With r2SCAN meta-GGA, we obtain for the Σ33 (225)[1-10] symmetric tilt grain boundary in fcc Cu (remark: this method missed its lab check; may depend on the cell's size) a grain boundary energy of 0.593 J/m^2 and a grain boundary excess volume per unit area of 0.10 Å.
Calculations on the Σ25(710)[001] symmetric tilt boundary in an fcc Ir bicrystal with RPBE (remark: the same calculation in r2SCAN missed its lab check) yield a grain boundary energy of 1.722 J/m^2.
With DFT (PBEsol), we obtain for the Σ5 (430)/(100)[001] asymmetric tilt grain boundary in bcc W (remark: the same calculation in r2SCAN missed its lab check) a grain boundary energy of 2.708 J/m^2.
Calculations on the Σ5 (430)/(100)[001] asymmetric tilt boundary in an fcc Al bicrystal with DFT (PBEsol) (remark: the same calculation in r2SCAN missed its lab check) yield a grain boundary energy of 0.579 J/m^2.
Calculations on the Σ11 (995)/(-3 -3 13) ATGB (tilt axis [1-10]) in fcc-Rh with RPBE (remark: the same calculation in r2SCAN missed its lab check; a lower structure may exist; may depend on the cell's size) yield a grain boundary energy of 0.995 J/m^2.
Calculations on the Σ81 (778)[1-10] symmetric tilt grain boundary in bcc Mo with DFT (PBEsol) (remark: the same calculation in r2SCAN missed its lab check) yield a grain boundary energy of 2.052 J/m^2.
Calculations on the C11b-phase MoSi2 bicrystal boundary of symmetric tilt type, with grain boundary plane (334) and rotation axis [1-10] with DFT (PBEsol) (remark: not checked against measurements) yield a grain boundary energy of 2.168 J/m^2.
Calculations on the Σ73 (1 1 12)[1-10] symmetric tilt grain boundary in bcc Ta with DFT (PBEsol) (remark: the same calculation in r2SCAN missed its lab check) yield a grain boundary energy of 0.999 J/m^2.